Q: What does LDA give for Ba2AuInO4 (space group P4/mmm)?
A: The volume is 17.8 Å³ per atom.